Computed values

Compound  Space group  Theory  Energy above hull [meV/atom]  Cohesive energy [eV/atom]  Density [g/cm³]  Formation energy with spin-orbit coupling [eV/atom]
K2PbSeS  P21/m  r2SCAN+rVV10  37  3.19  3.72  -1.019